compound & symmetry & method & D$_{calc}$ [g cm⁻³] & average nearest-neighbor distance [Å] & unit-cell parameter a [Å] & length of lattice vector b [Å] & c [Å] & average distance from Zn to its 4 nearest neighbors [Å] \\
\hline
Ba$_8$Hg$_3$O$_{12}$Zn & P1 & HSE & 7.109 & 2.286 & 6.133 & 6.583 & 12.76 & 2.014 \\